First-principles data

- rutile germanium dioxide, pair made of a vacant germanium site and fluorine substituting for oxygen, in its lowest form at each charge: HSEsol (remark: not checked against measurements) relaxation volume in charge state -2 with the Fermi level at the valence band maximum 5.8 Å^3, V_rel (q = -2, E_F = CBM) -10.8 Å^3
- 3C-silicon carbide, pair made of hydrogen at an interstitial site and oxygen substituting for carbon, in its lowest form at each charge: HSE06 (remark: not checked against measurements) relaxation volume in charge state +1 with the Fermi level at the valence band maximum 3.6 Å^3, V_rel (q = +1, E_F = CBM) 3.1 Å^3, min. slope of formation energy vs. (001) biaxial tensile strain across orientational variants of the defect, q = +1, E_F = VBM -131 meV/%, maximum dE_f/dε over defect orientations for biaxial tensile strain in the (001) plane, q = +1, E_F at the VBM 58 meV/%, strain derivative of the defect formation energy for uniaxial stress along [110] (tensile strain positive), charge state +1, E_F at the VBM, minimum over defect orientations -69 meV/%, max. dE_f/dε over orientations (uniaxial stress ∥ [110], tensile ε > 0, q = +1, E_F = E_VBM) 33 meV/%
- sapphire (alumina), silver substituting for aluminum, in its lowest form at each charge: r2SCAN (remark: not checked against measurements) relaxation volume in charge state -2 with the Fermi level at the valence band maximum 15.0 Å^3, V_rel (q = -2, E_F = CBM) -0.9 Å^3, dE_f/dε_∥ ((001) biaxial strain, tension positive, charge state -2, E_F = E_VBM) -615 meV/%, formation energy strain slope, uniaxial tension ∥ [100], q = -2, E_F − E_VBM = 0 -217 meV/%
- bixbyite In2O3 (Ia-3), interstitial Li, in the lowest form on its migration path: HSE06 (remark: not checked against measurements) relaxation volume in charge state +1 with the Fermi level at the valence band maximum 5.6 Å^3, V_rel (q = +1, E_F = CBM) 11.6 Å^3
- fcc silver, substitutional silicon: r2SCAN (remark: the same calculation in PBEsol missed its lab check) relaxation volume -2.8 Å^3, formation energy sensitivity to equibiaxial tensile strain in the (111) plane, ∂E_form/∂ε 19 meV/%, strain derivative of the defect formation energy under uniaxial tension along [100] 3 meV/%
- IGZO (P2/m, no. 10), nitrogen at an interstitial site, with its cations ordered, in the lowest form on its migration path: r2SCAN (remark: a rival form or path lies close; not checked against measurements) relaxation volume in charge state -1 with the Fermi level at the valence band maximum 9.8 Å^3, V_rel (q = -1, E_F = CBM) 6.6 Å^3
- wurtzite gallium nitride (P6_3mc, no. 186), strontium substituting for gallium, in its lowest form at each charge: DD-r2SCAN (remark: not checked against measurements) relaxation volume ΔV_rel of the 0 charge state 15.4 Å^3, slope of the defect formation energy versus biaxial strain in the (001) plane (tensile positive) for charge state 0 -337 meV/%, lowest slope of formation energy vs. tensile strain among defect orientations, uniaxial stress along [100], charge 0 -119 meV/%, highest slope of formation energy vs. tensile strain among defect orientations, uniaxial stress along [100], charge 0 -102 meV/%
- monoclinic zirconia (P2_1/c, no. 14), platinum substituting for zirconium, in its lowest form at each charge: r2SCAN (remark: not checked against measurements) relaxation volume in charge state +1 with the Fermi level at the valence band maximum 0.2 Å^3, V_rel (q = +1, E_F = CBM) 0.3 Å^3
- β-gallium oxide (C2/m, no. 12), pair made of hydrogen at an interstitial site and carbon substituting for oxygen, in its lowest form at each charge: r2SCAN (remark: not checked against measurements) relaxation volume in charge state -1 with the Fermi level at the valence band maximum 8.6 Å^3, V_rel (q = -1, E_F = CBM) 1.4 Å^3, dE_f/dε_∥ ((001) biaxial strain, tension positive, charge state -1, E_F = E_VBM) -122 meV/%, formation energy strain slope, uniaxial tension ∥ [100], q = -1, E_F − E_VBM = 0 -43 meV/%
- Ru2Al3 (I4/mmm), interstitial O, another low site, O next to 2 Al and 4 Ru, 1.54 Å from the nearest ideal Al site: r2SCAN (remark: rough, from a coarse k-mesh) relaxation volume 7.5 Å^3
- ruthenium (P6_3/mmc, no. 194), migration of the phosphorus interstitial, at the highest saddle for diffusion along [001], P next to 3 Ru: r2SCAN (remark: rough, from a coarse k-mesh) relaxation volume 18.9 Å^3
- zinc blende ZnS (F-43m, no. 216), pair made of hydrogen at an interstitial site and hydrogen at an interstitial site, in its lowest form at each charge: DD-r2SCAN (remark: the pair may not be bound; not checked against measurements) relaxation volume in charge state +2 with the Fermi level at the valence band maximum 28.3 Å^3, V_rel (q = +2, E_F = CBM) 48.1 Å^3, min. slope of formation energy vs. (001) biaxial tensile strain across orientational variants of the defect, q = +2, E_F = VBM -121 meV/%, maximum dE_f/dε over defect orientations for biaxial tensile strain in the (001) plane, q = +2, E_F at the VBM -104 meV/%, strain derivative of the defect formation energy for uniaxial stress along [110] (tensile strain positive), charge state +2, E_F at the VBM, minimum over defect orientations -76 meV/%, max. dE_f/dε over orientations (uniaxial stress ∥ [110], tensile ε > 0, q = +2, E_F = E_VBM) -48 meV/%
- alpha-quartz SiO2 (P3221), vacancy of Si next to interstitial Li, in its lowest form at each charge: r2SCAN (remark: not checked against measurements) relaxation volume in charge state -2 with the Fermi level at the valence band maximum 10.0 Å^3, V_rel (q = -2, E_F = CBM) -19.9 Å^3
- diamond-cubic germanium (Fd-3m, no. 227), carbon at an interstitial site, in the lowest form on its migration path: HSE06 (remark: the same calculation in r2SCAN missed its lab check) relaxation volume ΔV_rel of the 0 charge state 12.5 Å^3
- face-centered cubic gold, substitutional rhodium: RPBE (remark: the same calculation in PBEsol missed its lab check) relaxation volume -4.4 Å^3, formation energy sensitivity to equibiaxial tensile strain in the (111) plane, ∂E_form/∂ε 19 meV/%, strain derivative of the defect formation energy under uniaxial tension along [100] 3 meV/%
- m-hafnium oxide, pair made of an oxygen interstitial and an oxygen interstitial, in its lowest form at each charge: r2SCAN (remark: not checked against measurements) relaxation volume in charge state +2 with the Fermi level at the valence band maximum 8.7 Å^3, V_rel (q = +2, E_F = CBM) 10.4 Å^3, dE_f/dε_∥ ((001) biaxial strain, tension positive, charge state +2, E_F = E_VBM) -87 meV/%, formation energy strain slope, uniaxial tension ∥ [100], q = +2, E_F − E_VBM = 0 -9 meV/%